Calculated properties

We ran HISS on tetragonal PdNi8 (#139) (remark: doubtful: the run may have ended in a false, metastable or unconverged electronic or spin state) and found that its electronic DOS in a window of about ±0.2 eV centered on the Fermi energy is 0.191 states/eV per atom, its spin polarisation in the vicinity of the Fermi level is 10.91 % and its largest local magnetic moment (spin contribution) is 0.965 Bohr magnetons.